Task: estimate the HSE06 on r2SCAN geometries result for an O atom (bonded to 1 In and 2 Zn; 2.98 Å from the defect) at interstitial H (charge +1; as a hydroxyl; nearest metals Zn at 2.4 Å, Ga at 2.5 Å, Zn at 2.7 Å, Zn at 3.3 Å and Zn at 3.3 Å) in underdense amorphous InGaZnO₄ of density 4.75 g/cm³ (remark: such values missed their lab check; a learned potential made the glass; includes a lasting rearrangement of the glass).
Answer: electric quadrupole coupling constant C_Q of the O-17 nucleus 5.93 MHz